Simulation summary

Within hybrid DFT (HSE06), Zr3N2 (R-3m) is found to have a DOS within ~0.2 eV of E_F of 0.293 states/eV per atom.
Li2SrS2 (P-3m1, no. 164) was studied in DFT-PBEsol, where its Debye characteristic temperature from elastic data equals 418.3 K.
magnesium gallium selenide (R-3m, no. 166) (constrained to the MgAl2Se4 lattice) was studied in DFT (LDA) (remark: without LO-TO splitting), where its highest phonon wavenumber at q = 0 (without LO–TO splitting) equals 327 cm^-1.
Within DFT-PBEsol, YCd2AsO6 (R3, no. 146) is found to have a mean atomic volume of 12.0 A^3/atom.
HgGeO3 (R-3c) was studied in DFT (r2SCAN), where its density equals 9.936 g/cc, its average nearest-neighbor distance ⟨d_NN⟩ equals 1.994 Å, its lattice constant a equals 5.315 Å, its lattice parameter c equals 13.17 Å and its average Hg-site bond length (3 nearest neighbors) equals 2.243 Å.
Within PET-OMat-S (machine-learned potential), NiCo3GeSi3 (R3, no. 146) is found to have a stiffness matrix element C44 of 82.48 GPa, a ν (Hill average) of 0.297, a polycrystalline longitudinal sound velocity of 6.575 km s⁻¹, a polycrystalline transverse sound velocity of 3.535 km s⁻¹ and a Debye characteristic temperature from elastic data of 522.5 K.
Ag2GeSTe2 (Cmc2_1, no. 36) was studied in PET-OMat-S (machine-learned potential), where its lowest optical phonon frequency at Γ (imaginary shown as negative) equals 23.49 cm^-1, its mean κ_lat (T = 300 K) equals 0.413 W/m-K and its Tr(κ_L)/3 at 300 K with zero isotopic mass variance equals 0.414 W/m-K.
Within vdW-DF-C09, CuIn2 (P4/nmm, no. 129) (constrained to the AuIn2 lattice) is found to have a DOS within ~0.2 eV of E_F of 0.424 states/eV per atom.
chalcopyrite silver gallium ditelluride (+3.6% shear deformation between [100] and [001]) was studied in PET-OMAD-S+D3(BJ) (machine-learned potential), where its energy relative to the unstrained structure equals 2.826 meV atom⁻¹ and its τ equals 0.848 GPa.
Fr3CsPt2H4 (Amm2, no. 38) was studied in hybrid DFT (HSE06), where its calculated electronic band gap equals 2.05 eV.
Within PET-OMat-S (machine-learned potential), silicon(IV) oxide (P6_322, no. 182) (+3.38% shear deformation between [11-20] and [1-100]) is found to have an energy relative to the unstrained structure of 1.652 meV atom⁻¹ and a τ of 1.124 GPa.
Mg4ZnO5 (Immm, no. 71) (under 8 GPa) was studied in DFT-PBEsol, where its lowest optical phonon frequency at Γ (imaginary shown as negative) equals 154.8 cm^-1, its mean κ_lat (T = 300 K) equals 26.31 W/m-K and its Tr(κ_L)/3 at 300 K with zero isotopic mass variance equals 27.73 W/m-K.
Sn2Se (P6_3/mmc, no. 194) was studied in DFT (r2SCAN), where its lowest optical phonon frequency at Γ (imaginary shown as negative) equals -93.43 cm^-1.
Na2TlPO4 (I-42m, no. 121) was studied in SevenNet-l3i5+D3(BJ) (machine-learned potential), where its formation energy per atom equals -2.02 eV/atom.
Within hybrid DFT (HSE06), Hf3TaAl2 (P-3m1, no. 164) is found to have a calculated electronic band gap of 0.00 eV.
Within PET-OMat-S (machine-learned potential), ScRh2Pt (P4/mmm) is found to have a stiffness matrix element C44 of 120.8 GPa, a ν (Hill average) of 0.283, a polycrystalline longitudinal sound velocity of 5.057 km s⁻¹, a polycrystalline transverse sound velocity of 2.781 km s⁻¹ and a Debye characteristic temperature from elastic data of 370.9 K.